Calculated properties

chalcopyrite CuBS<sub>2</sub>, V<sub>B</sub> center | HSE06 | E(+/0) - E<sub>VBM</sub> 0.48 eV | E<sub>CBM</sub> - E(+/0) 2.28 eV
sapphire (Al<sub>2</sub>O<sub>3</sub>), Mg<sub>Al</sub>-V<sub>O</sub> | HSE06 (remark: at or just beyond a band edge in HSE06) | E(−/3−) - E<sub>VBM</sub> 8.36 eV | E<sub>CBM</sub> - E(−/3−) -0.25 eV
zincospiroffite (Zn<sub>2</sub>Te<sub>3</sub>O<sub>8</sub>), Te<sub>Zn</sub> center | HSE06 | E(2+/0) - E<sub>VBM</sub> 2.69 eV | E<sub>CBM</sub> - E(2+/0) 2.07 eV | E(0/2−) - E<sub>VBM</sub> 2.93 eV | E<sub>CBM</sub> - E(0/2−) 1.82 eV
monoclinic HfO<sub>2</sub> (P2<sub>1</sub>/c), Ca<sub>Hf</sub>-Cu<sub>i</sub> | HSE06 | E(2+/+) - E<sub>VBM</sub> 0.31 eV | E<sub>CBM</sub> - E(2+/+) 5.37 eV | E(+/0) - E<sub>VBM</sub> 1.08 eV | E<sub>CBM</sub> - E(+/0) 4.60 eV | E(0/−) - E<sub>VBM</sub> 3.02 eV | E<sub>CBM</sub> - E(0/−) 2.66 eV
Ge, Cu<sub>i</sub> center | HSE06 | E(+/0) - E<sub>VBM</sub> 0.77 eV | E<sub>CBM</sub> - E(+/0) 0.00 eV; vs lab value: Ge (Fd-3m): defect level above the valence band = 0.23 eV (single crystal, for Cu, interstitial, deep donor, DLTS), defect level above the valence band = 0.23 eV (for Cu, interstitial Cu, deep donor, level H3, p-type, DLTS)
BeCdS<sub>2</sub> (Pna2<sub>1</sub>), S<sub>i</sub> center | r2SCAN with HSE06 band edges | E(2+/+) - E<sub>VBM</sub> 0.47 eV | E<sub>CBM</sub> - E(2+/+) 3.13 eV | E(+/0) - E<sub>VBM</sub> 0.74 eV | E<sub>CBM</sub> - E(+/0) 2.86 eV | E(0/2−) - E<sub>VBM</sub> 3.23 eV | E<sub>CBM</sub> - E(0/2−) 0.37 eV
SnZn<sub>2</sub>SiP<sub>4</sub> (I-4), O<sub>P</sub> center | r2SCAN with HSE06 band edges (remark: further charges may be stable) | E(+/−) - E<sub>VBM</sub> 1.10 eV | E<sub>CBM</sub> - E(+/−) 0.85 eV
BeK<sub>4</sub>P<sub>2</sub> (R-3m), V<sub>Be</sub> center | r2SCAN+rVV10 with HSE06 band edges | E(2+/+) - E<sub>VBM</sub> 0.10 eV | E<sub>CBM</sub> - E(2+/+) 1.79 eV | E(+/0) - E<sub>VBM</sub> 1.00 eV | E<sub>CBM</sub> - E(+/0) 0.89 eV
LaPdSbO6 (P312), Mg on La's site | r2SCAN with HSE06 band edges (remark: further charges may be stable) | E(0/−) - E<sub>VBM</sub> 0.85 eV | E<sub>CBM</sub> - E(0/−) 2.70 eV
LaAs<sub>2</sub> (Cc), S<sub>As</sub> center, on the 4a site, fractional coordinates 0.2, 0.38, 0.1 | HSE06 (remark: further charges may be stable) | E(+/0) - E<sub>VBM</sub> 1.04 eV | E<sub>CBM</sub> - E(+/0) 0.01 eV
La<sub>4</sub>SiO<sub>8</sub> (Pnma), F<sub>O</sub> center, Wyckoff position 8d at (0.0, 0.51, 0.26) | HSE06 | E(+/0) - E<sub>VBM</sub> 5.05 eV | E<sub>CBM</sub> - E(+/0) 0.65 eV | E(0/−) - E<sub>VBM</sub> 5.39 eV | E<sub>CBM</sub> - E(0/−) 0.31 eV
Lu3B5O12 (Pmna), C on O's site, site 4g at 0.25 0.66 0.25 | HSE06 (remark: further charges may be stable) | E(4+/2+) - E<sub>VBM</sub> 1.85 eV | E<sub>CBM</sub> - E(4+/2+) 5.32 eV | E(2+/+) - E<sub>VBM</sub> 2.07 eV | E<sub>CBM</sub> - E(2+/+) 5.10 eV | E(+/0) - E<sub>VBM</sub> 2.57 eV | E<sub>CBM</sub> - E(+/0) 4.60 eV
LuNaS<sub>2</sub> (R-3m), P<sub>S</sub> center | HSE06 (remark: further charges may be stable) | E(3+/+) - E<sub>VBM</sub> 0.52 eV | E<sub>CBM</sub> - E(3+/+) 2.76 eV | E(+/0) - E<sub>VBM</sub> 0.82 eV | E<sub>CBM</sub> - E(+/0) 2.46 eV | E(0/−) - E<sub>VBM</sub> 1.15 eV | E<sub>CBM</sub> - E(0/−) 2.13 eV
TlBiTe2 (R-3m), interstitial Tl | r2SCAN+rVV10 with HSE06 band edges | E(+/0) - E<sub>VBM</sub> 0.67 eV | E<sub>CBM</sub> - E(+/0) 0.00 eV
reidite (ZrSiO<sub>4</sub>) (I4<sub>1</sub>/a), V<sub>O</sub> center | HSE06 | E(2+/0) - E<sub>VBM</sub> 3.82 eV | E<sub>CBM</sub> - E(2+/0) 2.15 eV | E(0/−) - E<sub>VBM</sub> 5.30 eV | E<sub>CBM</sub> - E(0/−) 0.68 eV
Li2In2SiSe6 (Cc), Li vacancy, site 4a at 0 0.1 0 | HSE06 (remark: further charges may be stable) | E(0/−) - E<sub>VBM</sub> 0.39 eV | E<sub>CBM</sub> - E(0/−) 2.06 eV
α-quartz SiO2 (P3221), Mg on Si's site next to interstitial Li | HSE06 (remark: the host may rearrange around Mg_Si–Li_i(+2)) | E(2+/+) - E<sub>VBM</sub> 0.48 eV | E<sub>CBM</sub> - E(2+/+) 7.31 eV
SnZn<sub>2</sub>SiAs<sub>4</sub> (I-4), V<sub>As</sub> center | DD-RSH-CAM | E(+/0) - E<sub>VBM</sub> 0.56 eV | E<sub>CBM</sub> - E(+/0) 0.94 eV | E(0/−) - E<sub>VBM</sub> 0.90 eV | E<sub>CBM</sub> - E(0/−) 0.59 eV
Ag3BiO3 (I41), Sn on Bi's site, site 8b at 0.1 0.78 0.63 | r2SCAN with HSE06 band edges | E(+/−) - E<sub>VBM</sub> 1.52 eV | E<sub>CBM</sub> - E(+/−) 1.10 eV
CdZnSe2 (Cm), In on Cd's site, site 2a at 0 0 0 | HSE06 | E(+/0) - E<sub>VBM</sub> 1.83 eV | E<sub>CBM</sub> - E(+/0) 0.02 eV
Zn<sub>2</sub>CdTe<sub>3</sub> (Cc), Gd<sub>Cd</sub> center | HSE06 (remark: 4f levels left out) | E(+/0) - E<sub>VBM</sub> 2.00 eV | E<sub>CBM</sub> - E(+/0) 0.01 eV
BaSb2Se4 (P21/c), Sb on Se's site, site 4e at 0.4 0.08 0.4 | HSE06 (remark: further charges may be stable) | E(2+/+) - E<sub>VBM</sub> 0.09 eV | E<sub>CBM</sub> - E(2+/+) 1.55 eV | E(+/−) - E<sub>VBM</sub> 0.61 eV | E<sub>CBM</sub> - E(+/−) 1.04 eV
Bi<sub>2</sub>O<sub>6</sub>S (C2/c), F<sub>O</sub> center, Wyckoff position 8f (0.25, 0.47, 0.62) | DD-RSH-CAM | E(+/−) - E<sub>VBM</sub> 3.96 eV | E<sub>CBM</sub> - E(+/−) 0.85 eV
MgCdZn2Te4 (I-42m), interstitial H | HSE06 | E(+/−) - E<sub>VBM</sub> 1.17 eV | E<sub>CBM</sub> - E(+/−) 1.06 eV
Ga7AlO12 (P-1), F on O's site, site 2i at 0.45 0.22 0.44 | r2SCAN with HSE06 band edges | E(+/0) - E<sub>VBM</sub> 4.34 eV | E<sub>CBM</sub> - E(+/0) 0.03 eV
IrF<sub>3</sub> (R-3c), F<sub>i</sub> center | HSE06 | E(0/−) - E<sub>VBM</sub> 1.50 eV | E<sub>CBM</sub> - E(0/−) 1.73 eV
BaSe<sub>3</sub> (P-42<sub>1</sub>m), F<sub>Se</sub> center, 4e (0.19, 0.69, 0.48) | r2SCAN+rVV10 with HSE06 band edges | E(0/−) - E<sub>VBM</sub> 0.72 eV | E<sub>CBM</sub> - E(0/−) 1.19 eV
Bi<sub>4</sub>Au<sub>3</sub>La<sub>3</sub> (I-43d), V<sub>La</sub> center | r2SCAN+rVV10 with HSE06 band edges | E(0/−) - E<sub>VBM</sub> 0.15 eV | E<sub>CBM</sub> - E(0/−) 0.62 eV | E(−/2−) - E<sub>VBM</sub> 0.31 eV | E<sub>CBM</sub> - E(−/2−) 0.46 eV | E(2−/3−) - E<sub>VBM</sub> 0.31 eV | E<sub>CBM</sub> - E(2−/3−) 0.46 eV
In<sub>2</sub>Ag<sub>2</sub>TeSe<sub>3</sub> (C2), In<sub>Ag</sub> center | HSE06 (remark: further charges may be stable) | E(2+/+) - E<sub>VBM</sub> 0.88 eV | E<sub>CBM</sub> - E(2+/+) 0.04 eV | E(+/0) - E<sub>VBM</sub> 0.92 eV | E<sub>CBM</sub> - E(+/0) 0.01 eV
ordered Mg<sub>0.5</sub>Hg<sub>0.5</sub>O (R-3m), Li<sub>Mg</sub> center | DD-RSH-CAM (remark: further charges may be stable) | E(0/−) - E<sub>VBM</sub> 1.75 eV | E<sub>CBM</sub> - E(0/−) 2.55 eV
ordered Hg<sub>0.5</sub>Zn<sub>0.5</sub>Se (Pna2<sub>1</sub>), Se<sub>i</sub> center | r2SCAN+rVV10 with HSE06 band edges | E(2+/+) - E<sub>VBM</sub> 0.17 eV | E<sub>CBM</sub> - E(2+/+) 0.90 eV | E(+/0) - E<sub>VBM</sub> 0.34 eV | E<sub>CBM</sub> - E(+/0) 0.73 eV
AgCdInS3 (Cm), Sr on Ag's site | HSE06 | E(+/0) - E<sub>VBM</sub> 1.23 eV | E<sub>CBM</sub> - E(+/0) 0.02 eV